DFT results

Calculations on KLaSi4 (Pmmm) with DFT (PBEsol) yield a formation energy of -0.24 eV/atom. With DFT-LDA, we obtain for NbS2Se2W (P3m1) a formation energy of -0.92 eV/atom. Calculations on CdS2Zn (P-6m2) with DFT-LDA yield a formation energy of -0.61 eV/atom. Calculations on SrPbHf2O6 (Pmm2) with MACE-MPA-0 (machine-learned potential) yield a formation energy of -3.13 eV/atom. Calculations on O5TiW (I4mm) with PW91 (remark: doubtful: it includes the strain energy of another functional's geometry) yield a formation energy of -2.50 eV/atom. With rev-vdW-DF2, we obtain for MoTaTe4 (P-6m2) a formation energy of -0.28 eV/atom. With PET-OMat-S (machine-learned potential), we obtain for CNNbTa (R3m) a formation energy of -0.82 eV/atom. With DFT (r2SCAN), we obtain for Al2GaScSe6 (R3) a formation energy of -1.03 eV/atom. With optB88-vdW, we obtain for MoPtSe3Te (P3m1) a formation energy of -0.24 eV/atom. With DFT (r2SCAN), we obtain for Al2O6SnSr (I-42m) a formation energy of -2.68 eV/atom. Calculations on ZnF2 (Pbcn) with revPBE yield a formation energy of -2.18 eV/atom. In experiments on ZnF2 (P42/mnm), the formation enthalpy is -764.4 kJ/mol (298 K, fluorine bomb calorimetry). With DFT (PBEsol), we obtain for Al2InGaO6 (R3) a formation energy of -2.43 eV/atom.